At the r²SCAN+D4 level, Mg4ZnS3Se2 [Cm, no. 8] shows an energy of mixing ΔE_mix (reference states: Zn5S3Se2 and Mg5S3Se2, both in space group Cm) of 11.95 meV atom⁻¹.